According to PBEsol, LiAg3Cl4 [I-42m] has a frequency of the lowest Γ-point optical mode (negative values denote imaginary frequencies) of 14.37 cm-1. At the PBEsol level, a (110) film of Ag3Al7 (about 12 Å thick ({551} on the underlying cubic axes), with In for the outermost Al) shows a WF of 4.1 eV. According to optPBE-vdW, the (100) surface of CaAu2GaAl [P4/nmm] (6.5 Å film) (remark: doubtful: it includes the strain energy of another functional's geometry) has a surface energy of 0.9 J m⁻². At the r2SCAN level, the point defect B(C) in V3GaC [Cmcm] (1/6 substitution) shows a mean density of states in a window of roughly ±0.4 eV centred on EF of 0.640 states/eV per atom. According to rev-vdW-DF2, a WIr5Al4(110) slab [P4/mmm] (8.2 Å thick film) has a WF of 5.3 eV. According to PBEsol, RhNi3 [Pm-3m] (remark: without LO-TO splitting) has an ω_max(Γ) of 274 cm-1. According to PBEsol, AgCuCdGeSe4 [I-4] has a calculated highest occupied to lowest unoccupied eigenvalue gap of 0.000 eV. According to SevenNet-0 (machine-learned potential), the point defect N(i)^× in YScInN3 [P2/m] (24-atom cell, chemical potentials of the pure elements) has a defect formation enthalpy ΔHf of 1.4 eV. According to PET-OMat-S (machine-learned potential), Sc4Rh2CoNi [C2/m] has a mean atomic volume of 16 Å³ per atom. According to PBEsol, a Mo3RuCo2Si3(11-20) slab [P3m1] (3.9 Å thick film) has a WF of 4.5 eV. At the BLYP level, a Ba2SrAg(010) slab [Pnma] (5.5 Å thick film) shows a mean density of states in a window of roughly ±0.2 eV centred on EF of 0.803 states/eV per atom. At the r²SCAN+SOC level, a HfTi2Al4(101) slab [I4/mmm] (4.1 Å thick film) shows a surface energy of 1.9 J m⁻². According to PBEsol, ordered GeS0.375Se0.125Te0.5 [P1] has an a of 3.975 Å, a b-axis length of 9.105 Å and a c-axis lattice parameter of 10.99 Å. According to r2SCAN, a Ti4Pd4Zn(001) slab [I4/mmm] (7.6 Å thick film) has an average nearest-neighbor distance of 2.661 Å, a film thickness (nucleus to nucleus) of 5.719 Å and a shortest interatomic distance of 2.631 Å. According to PBEsol, Ti5AlPb2 [I4/mcm] has a C33 of 190.8 GPa, a C44 of 54.46 GPa, a Poisson's ratio (Voigt–Reuss–Hill average) of 0.273, a longitudinal sound velocity vl (polycrystalline) of 5.016 km s⁻¹, an isotropic aggregate VS of 2.802 km s⁻¹ and a Debye temperature derived from elastic moduli of 353.8 K. At the PBEsol level, the (11-20) surface of BaFeTeO6 [P312] (10.2 Å film) shows an electron affinity χ of 6.0 eV.